Compound; Symmetry; System; Theory; Result; experiment
PbSn; Pm-3m, no. 221; -; r2SCAN+rVV10; calculated E_g 0.0 eV; -
Ta3Ru5B2; P4/mbm; -2.4% uniaxial strain along [110]; DFT (r2SCAN); N(E) within ~0.4 eV of E_F 0.226 states/eV per atom; -
4H-zinc monosulfide; P63mc, no. 186; -; DFT-PBE; heat of formation -0.8 eV per atom; ZnS (sphalerite, F-43m): formation enthalpy -202.9 kJ/mol (298 K)
SnZnS2; R-3m, no. 166; -; B3LYP; calculated minimum direct energy gap 2.030 eV; -